Computed values

Ir₅MgSc₂B₂ (space group P4/mbm, tetragonal) / r²SCAN / mean Bader charge (Sc) 1.68 e / mean Bader charge (Mg) 1.61 e / mean Bader charge (Ir) -1.05 e / mean Bader charge (B) 0.14 e
Au₃Pd₁₂Ge (space group P4/mmm, tetragonal) / r²SCAN / mean Bader charge (Pd) 0.00 e / mean Bader charge (Au) -0.16 e / mean Bader charge (Ge) 0.53 e